First-principles data

RPBE//rev-vdW-DF2 gives (CH3)2NNH2 adsorbed on C6H6-precovered Mo(110) with 1.7 C6H6 per nm² (surface cell area 1.75 nm²) (remark: the same calculation in rev-vdW-DF2 missed its lab check on clean surfaces; the clean surface's cell may differ in width) a coverage-induced change in adsorption energy from the clean surface (positive if weaker) of 0.61 eV.